Q: What does HSE06 give for the (110) surface of La5Ag3 [P4/mmm] (10.6 Å slab)?
A: The DOS within ~0.2 eV of E_F is 0.895 states/eV per atom.

Q: What does r2SCAN+SOC give for the (100) surface of Ag5Al3 [C2/m] (4.6 Å slab)?
A: The DOS within ~0.2 eV of E_F is 0.364 states/eV per atom.

Q: What does r2SCAN give for TaW2S3Se3 [Cm]?
A: The DOS within ~0.2 eV of E_F is 0.303 states/eV per atom.

Task: estimate the mBEEF result for the (311) surface of Ag [Fm-3m] (4.9 Å film).
Answer: DOS within ~0.2 eV of E_F 0.298 states/eV per atom

Task: estimate the PBEsol result for a (100) thin film of ZrCo2P2 (film thickness ~7 Å, plane indexed on the ordered lattice, Ni replacing the outermost Co atoms).
Answer: DOS within ~0.2 eV of E_F 0.610 states/eV per atom

Q: What does mBEEF give for YMn2B2 [I4/mmm]?
A: The DOS within ~0.2 eV of E_F is 0.511 states/eV per atom, the spin polarization ratio near the Fermi energy is -0.38 % and the largest single-site spin moment (m_max) is 2.084 Bohr magnetons.

Task: estimate the LDA result for IrGe [Pnma].
Answer: DOS within ~0.2 eV of E_F 0.552 states/eV per atom

Task: estimate the N12 result for the (10-10) surface of Y3Au5 [P-62m] (6.3 Å slab).
Answer: DOS within ~0.2 eV of E_F 0.736 states/eV per atom

Task: estimate the LDA result for the (10-11) surface of MgNi6Ge6 [P6/mmm] (3.8 Å slab).
Answer: DOS within ~0.2 eV of E_F 0.597 states/eV per atom

Q: What does HSE06 give for the (100) surface of Ir5Pt [Cmmm] (3.8 Å slab)?
A: The DOS within ~0.2 eV of E_F is 1.306 states/eV per atom.

Task: estimate the PBEsol result for the (110) surface of Ru2IrCuAl2 [P4/mmm] (8.4 Å slab).
Answer: DOS within ~0.2 eV of E_F 1.004 states/eV per atom

Task: estimate the HSE06 result for the (10-10) surface of Sc2BiSe [R-3m] (5.7 Å film).
Answer: DOS within ~0.2 eV of E_F 0.329 states/eV per atom

Q: What does vdW-DF-cx give for the (100) surface of NiIn3 [P42/mnm] (6.8 Å film)?
A: The DOS within ~0.2 eV of E_F is 0.721 states/eV per atom.

Q: What does BEEF-vdW give for the (010) surface of Au6CuAl2 [Fmmm] (11.2 Å film)?
A: The DOS within ~0.2 eV of E_F is 0.304 states/eV per atom.

Q: What does BEEF-vdW give for Ca2Pt2Cd [Immm]?
A: The DOS within ~0.2 eV of E_F is 0.407 states/eV per atom.

Q: What does HSE06 give for LaIrRhSnP [P4/nmm]?
A: The DOS within ~0.2 eV of E_F is 0.292 states/eV per atom.